DFT results

crystal & symmetry & functional & result \\
\hline
rhombohedral ordered Y$_{2}$Se$_{0.25}$S$_{0.75}$ & R$\bar{3}$m, rhombohedral & r2SCAN+rVV10 & states at the Fermi level 0.56 per eV per atom \\
tetragonal InRu$_{2}$Zr$_{3}$ & P4/mmm, tetragonal & r2SCAN & interband ε2 (3 eV) 17; interband ε2 (5 eV) 14 \\
rhombohedral PtCoGe$_{4}$ & R$\bar{3}$m, rhombohedral & r2SCAN & absorption of a small sphere in water (400 to 700 nm) 13 μm²/μm³; absorption of a small sphere in water (700 to 1350 nm) 5.5 μm²/μm³ \\
tetragonal Bi$_{3}$PbIn$_{4}$ & I4/mcm, tetragonal & r2SCAN+rVV10 & plasma frequency 4.10 eV; rms Fermi velocity 6.61 ×10⁵ m/s; resistivity times mean free path 21.4 ×10⁻¹⁶ Ω m²; lowest plasma frequency 2.54 eV; highest plasma frequency 4.69 eV; resistivity times mean free path along best axis 16.7 ×10⁻¹⁶ Ω m² \\